- VTaB₂ [Pm, No. 6]: PET-MAD-S 1.6 (machine-learned potential) mixing energy relative to TaB and VB in the Cmcm structure 29.99 meV atom⁻¹